Q: What does r2SCAN give for rhombohedral MgN₈Na₄Np₃ in R3̄m, #166?
A: The sizes of spin moments (with spin-orbit coupling, Np) is 1.00 μB and the net spin moment (with spin-orbit coupling) is 0.92 μB per formula unit.

Q: What does HSE06 give for orthorhombic BaBi₂CdRb₂ in Pmc2₁, #26?
A: The computed least direct gap is 0.20 eV and the computed band gap with spin-orbit coupling is 0.00 eV.

Task: estimate the r2SCAN result for hexagonal BiIn₁₅ in P6̄m2, #187.
Answer: resistivity times mean free path along worst axis 11.8 ×10⁻¹⁶ Ω m²

Q: What does r2SCAN give for orthorhombic Al₅BaMg₇ in Imm2, #44?
A: The absorption of a small sphere in water (400 to 700 nm) is 9.4 μm²/μm³ and the absorption of a small sphere in water (700 to 1350 nm) is 2.4 μm²/μm³.

Q: What does r2SCAN+rVV10 give for tetragonal Pu₂SbTe in P4/mmm, #123?
A: The states at the Fermi level is 1.46 per eV per atom.

Task: estimate the r2SCAN+rVV10 result for monoclinic Cl₅KPbSn in C2/c, #15.
Answer: nearest neighbours (Sn–Cl) 2.58 Å, nearest neighbours (Pb–Cl) 2.85 Å and nearest neighbours (K–Cl) 3.08 Å

Q: What does r2SCAN give for tetragonal PdZnZr₄ in I422, #97?
A: The permittivity at 633 nm (ε1) is -7.9 and the permittivity at 633 nm (ε2) is 18.

Task: estimate the r2SCAN+rVV10 result for hexagonal BaLaS₂ in P6₃/mmc, #194.
Answer: states at the Fermi level per eV per atom of its element (Ba 5d) 0.59, states at the Fermi level per eV per atom of its element (La 5d) 0.91, states at the Fermi level per eV per atom of its element (La 4f) 0.14 and states at the Fermi level per eV per atom of its element (S 3p) 0.056

Task: estimate the r2SCAN+rVV10 result for LiCrGeTe3 in P21/m.
Answer: electron mass within layers 0.88 m_e, electron density of states mass 2.2 m_e, effective density of conduction states at 300 K 7.9e+19 per cm³, distance to the next conduction band of its spin 0.13 eV, hole mass 0.76 m_e and hole mass within layers 0.58 m_e

Task: estimate the r2SCAN result for tetragonal AuFeMn₂N in P4/mmm, #123.
Answer: plasma frequency 3.35 eV, rms Fermi velocity 4.18 ×10⁵ m/s, resistivity times mean free path 20.6 ×10⁻¹⁶ Ω m², lowest plasma frequency 3.22 eV, highest plasma frequency 3.42 eV and resistivity times mean free path along best axis 19.6 ×10⁻¹⁶ Ω m²

Q: What does r2SCAN give for orthorhombic AgSnZr in Pnma, #62?
A: The resistivity times mean free path along worst axis is 45.6 ×10⁻¹⁶ Ω m².

Q: What does r2SCAN give for tetragonal CaGaLa₂O in P4/mmm, #123?
A: The shear modulus is 40.3 GPa, the Young's modulus is 101 GPa, the Poisson ratio is 0.25, the density is 5.57 g/cm³, the hydrostatic bulk modulus is 66.7 GPa and the universal anisotropy index is 0.28.